Computed values

r2SCAN+rVV10 predicts that orthorhombic SrPrCuSe$_3$ in Pnma, no. 62 has an electron mass (along b) of 0.34 m_e, an electron mass (along a) of 0.99 m_e and an electron mass (along c) of 1.1 m_e.

r²SCAN predicts that monoclinic HfTi$_2$Ni$_2$Pd$_2$As$_4$ in Pm, no. 6 has a mean Bader charge (Hf) of 1.66 e, a mean Bader charge (Ti) of 1.46 e, a mean Bader charge (Ni) of -0.16 e, a mean Bader charge (Pd) of -0.42 e and a mean Bader charge (As) of -0.86 e.

r2SCAN with spin–orbit coupling gives rhombohedral Mg$_2$In$_2$S$_5$ in R3m, no. 160 a valence spin splitting of 3 meV and a conduction spin splitting of 0.00 meV.

r²SCAN predicts that Cu2ZrTeSeS in C2/m has a bulk modulus of 44 GPa.

r²SCAN gives Y3Pt8Ag in R3m a shear modulus of 70.4 GPa, a Young's modulus of 186 GPa, a Poisson ratio of 0.32, a density of 14.6 g/cm³, a hydrostatic bulk modulus of 174 GPa and a universal anisotropy index of 0.28.

r²SCAN predicts that trigonal La$_2$ScS$_3$ in P$\bar{3}$m1, no. 164 has a states at the Fermi level per eV per atom of its element (La 5d) of 0.74, a states at the Fermi level per eV per atom of its element (La 4f) of 0.20, a states at the Fermi level per eV per atom of its element (Sc 3d) of 0.93 and a states at the Fermi level per eV per atom of its element (S 3p) of 0.063.

r²SCAN gives BaInSn in P63/mmc an interband ε2 (0.5 eV) of 4.5, an interband ε2 (0.75 eV) of 11, an interband ε2 (1 eV) of 25, an interband ε2 (1.25 eV) of 23, an interband ε2 (1.5 eV) of 23 and an interband ε2 (2 eV) of 24.

r²SCAN gives monoclinic Mg$_8$Pt$_2$In in C2/m, no. 12 a colour CIELAB (L*) of 89, a colour CIELAB (a*) of 0.00, a colour CIELAB (b*) of 4 and a colour CIELAB (C*) of 4.

r²SCAN gives rhombohedral NaSn$_2$(PO$_4$)$_3$ in R$\bar{3}$, no. 148 a hole mass (in the ab plane) of 15 m_e and a hole mass (along c) of 9.7 m_e.

r2SCAN+U gives Ba2LaCu2CoO7 in Pmmm an electron density of states mass of 1.6 m_e, an effective density of conduction states at 300 K of 4.9e+19 per cm³, a distance to the next conduction band of its spin of 0.12 eV, a hole mass of 0.64 m_e, a hole density of states mass of 2.8 m_e and an effective density of valence states at 300 K of 1.2e+20 per cm³.

r²SCAN predicts that rhombohedral Ag$_6$InGa$_{12}$ in R$\bar{3}$m, no. 166 has a field gradient Vzz (Ag) of 2.50 ×10²¹ V/m², a field gradient's asymmetry (Ag) of 0.58, a field gradient Vzz (In) of -8.63 ×10²¹ V/m², a field gradient's asymmetry (In) of 0.00, a quadrupole coupling size (In) of 161 MHz and a highest NQR line (In) of 26.9 MHz.

r²SCAN predicts that tetragonal YThPd$_6$ in P4/mmm, no. 123 has a mean Bader charge (Y) of 1.74 e, a mean Bader charge (Th) of 1.79 e and a mean Bader charge (Pd) of -0.59 e.

r2SCAN with spin–orbit coupling predicts that monoclinic LiTl$_2$TaS$_4$ in C2, no. 5 has a valence spin splitting of 0.00 meV, a valence spin splitting coefficient α of 0.05 eV Å and a conduction spin splitting of 93 meV.

r²SCAN predicts that tetragonal LaRhPtIn$_2$ in P4/nmm, no. 129 has a mean Bader charge (La) of 1.66 e, a mean Bader charge (Rh) of -0.89 e, a mean Bader charge (Pt) of -1.51 e and a mean Bader charge (In) of 0.37 e.

r²SCAN gives orthorhombic La$_2$CrN$_3$ in Immm, no. 71 a mean spins with what they induce (Cr) of 2.66 μB.

r²SCAN gives rhombohedral Fe$_3$GaC in R$\bar{3}$m, no. 166 a states at the Fermi level of 0.45 per eV per atom.